DFT results

With r²SCAN, we obtain for Co4Si3 (space group Im-3m) a density of 6.87 g/cm3, an energy relative to competing phases of 118 meV atom⁻¹, an E_coh per atom of 4.99 eV per atom and a total DOS at the Fermi energy of 0.26 per eV per atom.
Calculations on the scandium titanium silicide Sc2TiSi (space group #82) with r²SCAN yield a density of 3.46 g/cm3, an energy relative to competing phases of 103 meV atom⁻¹, an E_coh per atom of 4.80 eV per atom and a total DOS at the Fermi energy of 0.65 per eV per atom.
With r2SCAN+rVV10, we obtain for Fe2SBr2 (space group #62) a density of 4.88 g/cm3, an energy relative to competing phases of 20 meV atom⁻¹ and an E_coh per atom of 3.79 eV per atom.
Calculations on the calcium cobalt aluminum silicide CaCo2AlSi2 (space group #38) with r²SCAN yield a density of 4.49 g/cm3, an energy relative to competing phases of 72 meV atom⁻¹, an E_coh per atom of 4.55 eV per atom and a total DOS at the Fermi energy of 0.32 per eV per atom.
With r2SCAN+rVV10, we obtain for the molybdenum oxide Mo2O5 (space group #15) a density of 5.65 g/cm3, an E_coh per atom of 5.86 eV per atom and a total DOS at the Fermi energy of 0.336 per eV per atom.
Calculations on the cobalt boride Co6B (space group #11) with r²SCAN yield a density of 8.60 g/cm3, an energy relative to competing phases of 21 meV atom⁻¹, an E_coh per atom of 5.00 eV per atom and a total DOS at the Fermi energy of 0.74 per eV per atom.
With r²SCAN, we obtain for the gallium titanium oxide Ga5TiO4 (space group #164) a density of 5.69 g/cm3, an energy relative to competing phases of 173 meV atom⁻¹, an E_coh per atom of 4.56 eV per atom and a total DOS at the Fermi energy of 0.33 per eV per atom.
Calculations on LaAu intermetallic (space group #62) (ISPIN = 1) with r²SCAN yield a density of 10.10 g/cm3, an E_coh per atom of 4.57 eV per atom and a total DOS at the Fermi energy of 0.717 per eV per atom.
With r²SCAN, we obtain for the manganese cobalt germanide MnCoGe2 (space group #31) a density of 6.94 g/cm3, an energy relative to competing phases of 59 meV atom⁻¹, an E_coh per atom of 4.05 eV per atom and a total DOS at the Fermi energy of 0.17 per eV per atom.
Calculations on the tin iridium oxide SnIr2O7 (space group #131) with r2SCAN+rVV10 yield a density of 7.83 g/cm3, an energy relative to competing phases of 272 meV atom⁻¹, an E_coh per atom of 4.77 eV per atom and a total DOS at the Fermi energy of 0.30 per eV per atom.
Calculations on ScIn3Se6 (space group P3m1) with r2SCAN+rVV10 yield a density of 5.24 g/cm3, an energy relative to competing phases of 27 meV atom⁻¹ and an E_coh per atom of 3.81 eV per atom.
Calculations on the bismuth cobalt telluride Bi2CoTe5 (space group #5) (ISPIN = 1) with r2SCAN+rVV10 yield a density of 7.51 g/cm3, an E_coh per atom of 3.02 eV per atom and a total DOS at the Fermi energy of 0.225 per eV per atom.